DFT results

formula, symmetry, method, result
Li₂PbNiO₄, Imma, r2SCAN+U, number of electrons in occupied 6s states per Pb atom 0.9; centroid of the occupied Pb 6s PDOS (E_VBM = 0) -7.59 eV; number of electrons in occupied 6p states per Pb atom 0.9; centroid of the occupied Pb 6p PDOS (E_VBM = 0) -4.23 eV; number of electrons in occupied 3d states per Ni atom 8.2; centroid of the occupied Ni 3d PDOS (E_VBM = 0) -2.70 eV
Au₂SbSe, Cm, r2SCAN, number of electrons in occupied 4p states per Se atom 4.5; Se 4p-band center vs. EF (occupied states) -3.28 eV
Nb₁₄MoIn, P4/mmm, r2SCAN, number of electrons in occupied 4d states per Nb atom 4.2; Nb 4d-band center vs. EF (occupied states) -1.79 eV; number of electrons in occupied 4d states per Mo atom 5.2; Mo 4d-band center vs. EF (occupied states) -2.04 eV; number of electrons in occupied 5s states per In atom 1.0; In 5s-band center vs. EF (occupied states) -6.75 eV
Ca₂MnPt₃Si₄, P4̄m2, r2SCAN, number of electrons in occupied 3d states per Mn atom 5.7; Mn 3d-band center vs. EF (occupied states) -2.85 eV; number of electrons in occupied 5d states per Pt atom 9.0; Pt 5d-band center vs. EF (occupied states) -4.42 eV; number of electrons in occupied 3p states per Si atom 3.2; Si 3p-band center vs. EF (occupied states) -3.71 eV
Na2Sc2HfSe6, C2/m, r2SCAN+rVV10, number of electrons in occupied 3d states per Sc atom 1.6; number of electrons in occupied 5d states per Hf atom 2.6; number of electrons in occupied 4p states per Se atom 4.8; centroid of the occupied Se 4p PDOS (E_VBM = 0) -2.27 eV
Bi₄Ti₃O₁₂, I4/mmm, r2SCAN, number of electrons in occupied 2p states per O atom 4.9; centroid of the occupied O 2p PDOS (E_VBM = 0) -3.02 eV
Er2Mo3O10(SeO3)2·H2O, P21/m, r2SCAN, number of electrons in occupied 4p states per Se atom 2.1; centroid of the occupied Se 4p PDOS (E_VBM = 0) -4.96 eV; number of electrons in occupied 2p states per O atom 4.8; centroid of the occupied O 2p PDOS (E_VBM = 0) -3.24 eV
YAg₄Zn₂, I4/mmm, r2SCAN, number of electrons in occupied 4d states per Y atom 2.3; Y 4d-band center vs. EF (occupied states) -2.39 eV; number of electrons in occupied 4d states per Ag atom 9.8; Ag 4d-band center vs. EF (occupied states) -5.26 eV; number of electrons in occupied 3d states per Zn atom 10; Zn 3d-band center vs. EF (occupied states) -7.57 eV
Ba₆ZnGa₃, P2₁/m, r2SCAN, number of electrons in occupied 4p states per Ga atom 2.9; Ga 4p-band center vs. EF (occupied states) -1.04 eV
CdCoCl₄, C2/m, r2SCAN+U+rVV10, number of electrons in occupied 4d states per Cd atom 10; centroid of the occupied Cd 4d PDOS (E_VBM = 0) -6.67 eV; number of electrons in occupied 3d states per Co atom 7.2; centroid of the occupied Co 3d PDOS (E_VBM = 0) -2.79 eV; number of electrons in occupied 3p states per Cl atom 5.6; centroid of the occupied Cl 3p PDOS (E_VBM = 0) -1.82 eV
PuAu₂Zn₃, P6/mmm, r2SCAN, number of electrons in occupied 3d states per Zn atom 10; Zn 3d-band center vs. EF (occupied states) -7.66 eV
MgWO₃(TeO₃), R3, r2SCAN+rVV10, number of electrons in occupied 5d states per W atom 3.1; centroid of the occupied W 5d PDOS (E_VBM = 0) -4.06 eV; number of electrons in occupied 5s states per Te atom 1.4; centroid of the occupied Te 5s PDOS (E_VBM = 0) -7.66 eV; number of electrons in occupied 5p states per Te atom 1.7; centroid of the occupied Te 5p PDOS (E_VBM = 0) -4.36 eV